Calculated properties

GGA-PBEsol predicts that the (010) C1 N2 Nb1 Ta2 surface [Amm2] (13.7 Å thick) has a density of states within about 0.2 eV of the Fermi level of 0.417 states/eV per atom.
GGA-PBE gives the (001) Fe1 Mo2 surface [Fmmm] (6.4 Å thick) (remark: doubtful) a density of states within about 0.2 eV of the Fermi level of 1.050 states/eV per atom and a largest spin moment on one atom of 2.286 μB.
GGA-PBE predicts that a 2D form of Pb1 Te3 Ti1 [R3m] (2-layer-thick film) has a density of states within about 0.2 eV of the Fermi level of 0.537 states/eV per atom.
GGA-PBE gives ordered W0.2Mo0.8 [C2/m] a density of states within about 0.2 eV of the Fermi level of 0.608 states/eV per atom.
GGA-PBE predicts that In3 Lu1 [Pm-3m] has a density of states within about 0.2 eV of the Fermi level of 0.430 states/eV per atom.
PBE+D3(BJ) predicts that a sheet of ZrSe2 [P63/mmc] (5 layers) (remark: doubtful) has a density of states within about 0.2 eV of the Fermi level of 0.185 states/eV per atom.
RPBE gives the (001) Ge1 Pd1 Pt1 Si1 surface [P2_1/m] (12.2 Å thick) a density of states within about 0.2 eV of the Fermi level of 0.335 states/eV per atom.
GGA-PBEsol gives the (101) B1 W2 surface [I4/mcm] (9.0 Å thick) a density of states within about 0.2 eV of the Fermi level of 0.568 states/eV per atom.
r2SCAN+rVV10 predicts that the (110) Al4 Cu1 Pt1 surface [Cmme] (8.9 Å thick) has a density of states within about 0.2 eV of the Fermi level of 0.376 states/eV per atom.
GGA-PBEsol predicts that the (010) C4 Hf2 W1 Zr1 surface [C2/m] (8.0 Å thick) has a density of states within about 0.2 eV of the Fermi level of 0.312 states/eV per atom.
GGA-PBEsol predicts that the (010) surface of TiGeSi [P21/c] (4.9 Å film) has a density of states within about 0.2 eV of the Fermi level of 0.651 states/eV per atom.
PW91 gives the (10-10) L11 NiCu surface [R-3m] (5.7 Å thick) a density of states within about 0.2 eV of the Fermi level of 1.044 states/eV per atom, a spin polarisation near the Fermi level of -61.79 % and a largest spin moment on one atom of 0.642 μB.
optB88-vdW gives the (010) ordered Zr0.5Ti0.5Si surface [Pmc2_1] (10.4 Å thick) a density of states within about 0.2 eV of the Fermi level of 0.739 states/eV per atom.
GGA-PBEsol predicts that the (0001) surface of corundum V2O3 [R-3c] (9.5 Å film) (remark: doubtful) has a density of states within about 0.2 eV of the Fermi level of 0.523 states/eV per atom, a spin polarisation near the Fermi level of 57.13 % and a largest spin moment on one atom of 1.272 μB.
GGA-PBE gives the (0001) Mo2 Nb2 W1 surface [R-3m] (13.8 Å thick) a density of states within about 0.2 eV of the Fermi level of 0.777 states/eV per atom.
GGA-PBEsol predicts that a (001) film of YbSi (about 8 Å thick) (remark: doubtful) has a density of states within about 0.2 eV of the Fermi level of 0.512 states/eV per atom.
GGA-PBEsol gives the (100) Nb1 P1 Se1 surface [Immm] (6.9 Å thick) a density of states within about 0.2 eV of the Fermi level of 0.607 states/eV per atom.
DFT-LDA gives the (11-20) Ag1 In1 surface [P-6m2] (6.4 Å thick) (remark: doubtful) a density of states within about 0.2 eV of the Fermi level of 0.401 states/eV per atom.
r²SCAN predicts that the (110) surface of CoNiGeSi [Pmm2] (4.4 Å film) has a density of states within about 0.2 eV of the Fermi level of 0.893 states/eV per atom.
GGA-PBEsol gives the (11-20) surface of PdNi [R-3m] (8.1 Å film) a density of states within about 0.2 eV of the Fermi level of 1.769 states/eV per atom, a spin polarisation near the Fermi level of -72.71 % and a largest spin moment on one atom of 0.917 μB.
DFT-LDA gives a 2D form of ordered PtSSe0.5Te0.5 [P3m1] (3-layer-thick film) a density of states within about 0.2 eV of the Fermi level of 0.208 states/eV per atom.
GGA-PBE gives the (10-10) In3 Ni2 surface [P-3m1] (11.5 Å thick) a density of states within about 0.2 eV of the Fermi level of 0.520 states/eV per atom.
GGA-PBE predicts that the (11-20) Ni2 Pt1 Si6 surface [P-3m1] (3.9 Å thick) has a density of states within about 0.2 eV of the Fermi level of 0.387 states/eV per atom.
GGA-PBEsol predicts that the (001) C3 Ta2 V1 surface [Immm] (9.2 Å thick) (remark: doubtful) has a density of states within about 0.2 eV of the Fermi level of 0.575 states/eV per atom.
GGA-PBEsol predicts that Mo3 Sn1 [P6_3/mmc] has a density of states within about 0.2 eV of the Fermi level of 0.660 states/eV per atom.
PW91 gives a slab model of the (0001) surface of Co2 Fe3 (film thickness ~8 Å, {111}-oriented with respect to the parent cubic axes, Pd in place of the outermost Co) a density of states within about 0.2 eV of the Fermi level of 0.994 states/eV per atom, a spin polarisation near the Fermi level of -72.23 % and a largest spin moment on one atom of 2.859 μB.
DFT-LDA predicts that the (11-20) C1 Si2 surface [P3m1] (9.6 Å thick) has a density of states within about 0.2 eV of the Fermi level of 0.225 states/eV per atom.
r²SCAN gives the (010) surface of Fe3Co [Immm] (5.9 Å film) a density of states within about 0.2 eV of the Fermi level of 0.641 states/eV per atom, a spin polarisation near the Fermi level of -61.08 % and a largest spin moment on one atom of 2.900 μB.
r2SCAN+D3(BJ) gives the (100) Cu2 Mg2 Sb1 Sn1 surface [Pmn2_1] (8.7 Å thick) a density of states within about 0.2 eV of the Fermi level of 0.361 states/eV per atom.
GGA-PBE gives the (101) Cu1 O1 surface [P4_2/mmc] (5.0 Å thick) a density of states within about 0.2 eV of the Fermi level of 0.611 states/eV per atom.
optB86b-vdW predicts that Ni1 Se1 [P4/nmm] has a density of states within about 0.2 eV of the Fermi level of 1.051 states/eV per atom and a mean Fermi velocity of 3.180 10⁵ m/s.
GGA-PBEsol gives the (100) surface of TiPtSi2 [Pmn21] (4.0 Å film) a density of states within about 0.2 eV of the Fermi level of 0.556 states/eV per atom.